- InSrF6 in #225, on the lattice of CaInF6: PET-MAD-S 1.6 (machine-learned potential) frequency of the lowest Γ-point optical mode (negative values denote imaginary frequencies) -106.7 1/cm
- AlB2-type niobium diboride in #191: DFT (PBEsol) (remark: without LO-TO splitting) maximum zone-center phonon frequency (no LO-TO splitting) 808 1/cm
- ZnInAsSe in R3m: PBEsol+D3 bulk modulus 64 GPa
- Ti2HfC in #65: DFT (PBEsol) heat of formation -0.5 eV per atom
- PtIr5 in #65, -1% biaxial strain in the (001) plane: PET-MAD-S 1.6 (machine-learned potential) frequency of the lowest Γ-point optical mode (negative values denote imaginary frequencies) 100.1 1/cm
- Al3In2N4Sb in #8: DFT (PBEsol) density of states within about 0.2 eV of the Fermi energy 0.175 states/eV per atom
- ZnCu6Ni in #123: LDA (VWN) density of states within about 0.2 eV of the Fermi energy 0.350 states/eV per atom
- Cu3NiZr4 in #123: optB86b-vdW density of states within about 0.2 eV of the Fermi energy 1.236 states/eV per atom
- Ga2MgSe2Te2 in #5, +2% biaxial strain in the (100) plane, other dimensions held: DFT (PBEsol) energy relative to the unstrained structure 4.938 meV atom⁻¹, average in-plane stress (tensile positive) 1.335 GPa
- ordered NaSn0.5Ge0.5I3 in #146: HSE06 hybrid DFT (remark: doubtful: this method may have relaxed the cell to another structure than the given one) calculated smallest direct gap 2.673 eV
- ordered Mo1.5W0.5N in #25, -1% uniaxial strain along [001]: HSE06 hybrid DFT density of states within about 0.2 eV of the Fermi energy 0.280 states/eV per atom, energy relative to the unstrained structure 1.819 meV atom⁻¹, axial stress under uniaxial loading (tensile positive) -5.368 GPa
- ordered YSe0.75S0.25 in #221: HSE06 hybrid DFT calculated bandgap energy 0.0 eV